Computed values

- K5LiSbAs [R3m]: r2SCAN meta-GGA cell volume per atom 35 A^3/atom
- Ga1 Pd1 Y2 [Fm-3m, cubic]: DFT-LDA cell volume per atom 21 A^3/atom